Computed values

Task: estimate the DFT-r2SCAN result for Sr4In2Au6Sn7Ge (space group I-42m).
Answer: D_calc 8.733 g/cm^3, mean distance to the closest neighbouring atom 2.894 Å, average distance from Sn to its 4 nearest neighbors 2.825 Å and average distance from Ge to its 4 nearest neighbors 2.716 Å

Q: What does r2SCAN+D3(BJ) give for ZrTaNbMoS₈ (space group Pmm2)?
A: The D_calc is 4.996 g/cm^3, the mean distance to the closest neighbouring atom is 2.461 Å, the cell length a is 3.341 Å, the b is 12.27 Å, the lattice parameter c is 5.820 Å and the average distance from Ta to its 6 nearest neighbors is 2.467 Å.

Q: What does DFT-r2SCAN give for Cr₂CuAgSbS₆ (space group C2)?
A: The D_calc is 4.031 g/cm^3, the mean distance to the closest neighbouring atom is 2.315 Å, the cell length a is 6.311 Å, the b is 10.88 Å, the lattice parameter c is 7.374 Å and the ∠(a, c) of the conventional cell is 106.4 degrees.

Task: estimate the DFT-PBEsol result for Ba₄ZnCdAs₂Sb₂ (space group Cm).
Answer: D_calc 5.620 g/cm^3, mean distance to the closest neighbouring atom 2.938 Å, cell length a 17.17 Å, b 4.633 Å, lattice parameter c 8.326 Å and ∠(a, c) of the conventional cell 91.86 degrees

Q: What does DFT-r2SCAN give for the In-Cu-Ga compound InCu₂Ga (space group P4/mmm)?
A: The D_calc is 8.475 g/cm^3, the mean distance to the closest neighbouring atom is 2.757 Å, the average distance from In to its 12 nearest neighbors is 2.787 Å and the average distance from Cu to its 12 nearest neighbors is 2.787 Å.

Q: What does DFT-r2SCAN give for Ti3ZrO8 (space group I-42m)?
A: The D_calc is 4.891 g/cm^3, the mean distance to the closest neighbouring atom is 1.894 Å, the cell length a is 4.850 Å, the lattice parameter c is 10.47 Å and the average distance from Ti to its 4 nearest neighbors is 1.889 Å.

Task: estimate the DFT-r2SCAN result for TaNb5Co4Cu2 (space group I4/mmm).
Answer: D_calc 9.842 g/cm^3, mean distance to the closest neighbouring atom 2.663 Å, cell length a 3.896 Å, lattice parameter c 22.42 Å, average distance from Ta to its 12 nearest neighbors 2.695 Å and average distance from Nb to its 12 nearest neighbors 2.723 Å

Task: estimate the DFT-PBEsol result for LaCe2Sn3Bi6 (space group C2/m).
Answer: D_calc 10.05 g/cm^3, mean distance to the closest neighbouring atom 3.340 Å, cell length a 11.61 Å, b 6.956 Å, lattice parameter c 8.319 Å and ∠(a, c) of the conventional cell 92.85 degrees